Computed values

According to r²SCAN, Mn2NF (space group I41/amd) has a net magnetic moment μ of 0.00 μB per atom.
According to r²SCAN+rVV10, Cr2GeTe3 (space group P21/m) (remark: the magnetic order is undecided) has a net magnetic moment μ of 1.08 μB per atom.
At the r²SCAN+rVV10 level, LiCuBeSiO4 (space group I-4) shows a net magnetic moment μ of 0.00 μB per atom.
At the r²SCAN level, Sc6Ir16Si7 (space group Fm-3m) shows a net magnetic moment μ of 0.00 μB per atom.
At the r²SCAN+U level, Cu3NiO5 (space group P-1) (remark: the magnetic order is undecided) shows a net magnetic moment μ of 0.00 μB per atom.
According to r²SCAN, K2Nb5O9 (space group P4/mmm) has a net magnetic moment μ of 0.00 μB per atom.
At the r²SCAN level, SrTaCu2As3 (space group P4_2/mnm) shows a net magnetic moment μ of 0.00 μB per atom.
According to r²SCAN, Hf2TiC3 (space group P-3m1) has a net magnetic moment μ of 0.00 μB per atom.
According to r²SCAN, Ti8MnB18 (space group R-3m) has a net magnetic moment μ of 0.12 μB per atom.
According to HSE06, Ra2TiO4 (space group Pnma) has a net magnetic moment μ of 0.00 μB per atom.
At the r²SCAN level, PbGeF6 (space group R-3) shows a net magnetic moment μ of 0.00 μB per atom.
At the r²SCAN+rVV10 level, Pb2InGaTe5 (space group Pbca) shows a net magnetic moment μ of 0.00 μB per atom.